formula  symmetry  system  method  remark  migration barrier (along [100]) [eV]  migration barrier (in all three dimensions) [eV]  solution energy at the highest saddle (against bulk Cr) [eV]
TiTaN2  I4_1/amd, no. 141  Cr diffusing interstitially, an ordered alloy  PBEsol on r2SCAN geometries  not checked against measurements  0.61  0.61  7.12